Computed values

CaGa5 [P6/mmm, No. 191] was studied in r²SCAN+rVV10, where its bulk modulus B equals 57 GPa, its elastic shear modulus equals 7 GPa and its E equals 19 GPa.
Sr3Ga2As4(10-1) surface [C2/c, No. 15] was studied in r²SCAN+rVV10, where its surface formation energy equals 0.6 J/m².